| crystal | method | remark | longest Si-Cl bond length within the adsorbate [Å] |
|---|---|---|---|
| SiCl3N(C(CH3)(NCH3))(CH3) adsorbed on Si-terminated CoSi2(111) | rev-vdW-DF2 | a lower, chelated state may have been missed | 2.06 |
| SiCl3OC(CH3)(CHC(CH3)(O)) adsorbed on Co/Si-terminated CoSi(100) | rev-vdW-DF2 | a lower, chelated state may have been missed | 2.09 |